Computed values

At the rev-vdW-DF2 level, the elementary step SiHI2* → SiHI* + I* on the Ni-terminated (100) surface of δ-Ni2Si (axes b < a < c) (remark: not checked against measurements) shows a reaction energy (each species adsorbed separately) of -0.53 eV.
According to r2SCAN+rVV10, Al_BV_N in an unsupported honeycomb BN monolayer (h-BN) (remark: not checked against measurements) has a formation energy when neutral (from fcc Al, α-B and N2 gas) of 7.50 eV.